Computed values

CsNaTe (No. 187) by r²SCAN => average volume per atom 43 Å³/atom
Ba2ScTiO6 (No. 225) by r²SCAN => density 5.624 g/cm^3, mean NN distance 2.173 Å, lattice parameter a 8.180 Å, Ti-site bond length averaged over the 6 nearest neighbours 1.975 Å